DFT results

When Ta5Cr (C2/m) is calculated with BLYP, the density of states within about 0.2 eV of the Fermi level is 1.254 states/eV per atom.
We ran TM on Li2MgBr4 (Cmmm) and found that its volume is 22.6 Å³/atom.
We ran DFT (r2SCAN) on ZrNbAlC (P-6m2) and found that its formation energy is -0.70 eV/atom.
We ran PBEsol+SOC on V2Se5 (P21/m) and found that its magnetic moment is 0.18 μB/atom.
We ran TM on GeSiC2 (P-4m2) (+1.2% biaxial strain in the (001) plane) and found that its calculated smallest direct gap is 1.750 eV.
We ran hybrid DFT (HSE06) on In2Ga3AlP2As4 (P1) and found that its formation energy is -0.44 eV/atom.
When Rb2HfI6 (R-3) is calculated with rVV10, the calculated band gap is 2.06 eV.
When Cu2CdGeS3Te (Cm) is calculated with DFT (r2SCAN), the calculated band gap is 0.50 eV.
We ran hybrid DFT (HSE06) on Cd2PdCuP2 (P-6m2) and found that its formation energy is -0.09 eV/atom.
We ran DFT (r2SCAN) on HfZrIn (P63/mmc) and found that its formation energy is -0.26 eV/atom.
When HfZrTiTe6 (R3) is calculated with r2SCAN+rVV10, the density of states within about 0.4 eV of the Fermi level is 0.382 states/eV per atom.
We ran hybrid DFT (HSE06) on Mg5ZnSe2Te4 (P3m1) and found that its volume is 30.4 Å³/atom.
When HfTi4VN6 (P4/mmm) is calculated with hybrid DFT (HSE06) (remark: doubtful: it includes the strain energy of another functional's geometry), the formation energy is -1.65 eV/atom.
When Cu3Au-type Ni3In is calculated with hybrid DFT (HSE06) (remark: without LO-TO splitting), the highest zone-center phonon is 251 cm-1.
When HfNiP (P-6m2) (+2.4% biaxial strain in the (0001) plane) is calculated with r2SCAN-L, the density of states within about 0.2 eV of the Fermi level is 0.562 states/eV per atom, the mean Fermi velocity is 4.079 10⁵ m/s, the energy relative to the unstrained cell is 17.83 meV/atom and the mean in-plane stress, positive in tension is 8.452 GPa.
When Pd2InHf (P4/mmm) is calculated with TPSS, the density of states within about 0.2 eV of the Fermi level is 0.516 states/eV per atom and the mean Fermi velocity is 4.236 10⁵ m/s.